Compound  Symmetry  System  Functional  Remark  Result
PtSi  Pnma  silicon atoms randomly occupying platinum lattice sites, Pt-site fraction 12%, overall site fraction 6.0/100  DFT (PBEsol)  the perfect host distorts too; part may come from the host's own distortion; many defects may have changed form on relaxing  root-mean-square displacement of the atoms from their lattice sites 0.21 Å; largest principal strain against the perfect crystal at equal volume (in any cell, uncertain by up to 2 points) 2.5 %
Ta2N  P-3m1  carbon atoms randomly occupying nitrogen lattice sites, N-site fraction 9%, overall site fraction 3.0/100  DFT (PBEsol)  -  root-mean-square displacement of the atoms from their lattice sites 0.01 Å; largest principal strain against the perfect crystal at equal volume (in any cell, uncertain by up to 2 points) 0.2 %
Al3Lu  Pm-3m  aluminum atoms randomly occupying lutetium lattice sites, Lu-site fraction 23%, overall site fraction 5.8/100  DFT (PBEsol)  -  root-mean-square displacement of the atoms from their lattice sites 0.06 Å; largest principal strain against the perfect crystal at equal volume (in any cell, uncertain by up to 2 points) 0.1 %
TaN  P-6m2  randomly placed Cl atoms on N sites, 2.9 per 100 lattice sites, or 6% of the N sites  DFT (PBEsol)  -  root-mean-square displacement of the atoms from their lattice sites 0.05 Å; largest principal strain against the perfect crystal at equal volume (in any cell, uncertain by up to 2 points) 0.1 %
RuAl  Pm-3m  tungsten atoms randomly occupying aluminum lattice sites, Al-site fraction 6%, overall site fraction 2.8/100  DFT (PBEsol)  -  root-mean-square displacement of the atoms from their lattice sites 0.02 Å; largest principal strain against the perfect crystal at equal volume (in any cell, uncertain by up to 2 points) 0.2 %
NiAl  Pm-3m  O atoms randomly occupying interstitial sites, defect-to-lattice-site ratio 2.8:100  DFT (PBEsol)  not fully relaxed  root-mean-square displacement of the atoms from their lattice sites 0.11 Å; largest principal strain against the perfect crystal at equal volume (in any cell, uncertain by up to 2 points) 0.9 %; mean number of Al neighbors of an interstitial 2.1; mean number of Ni neighbors of an interstitial 2
Ru2Al3  I4/mmm  O atoms randomly occupying interstitial sites, defect-to-lattice-site ratio 6.0:100  DFT (PBEsol)  a cell changed shape, which a film might not allow  root-mean-square displacement of the atoms from their lattice sites 0.19 Å; largest principal strain against the perfect crystal at equal volume (in any cell, uncertain by up to 2 points) 4.4 %; mean number of Al neighbors of an interstitial 3.1; mean number of Ru neighbors of an interstitial 0.9
Al2Y  Fd-3m  yttrium atoms randomly occupying aluminum lattice sites, Al-site fraction 9%, overall site fraction 5.9/100  DFT (PBEsol)  -  root-mean-square displacement of the atoms from their lattice sites 0.11 Å; largest principal strain against the perfect crystal at equal volume (in any cell, uncertain by up to 2 points) 0.3 %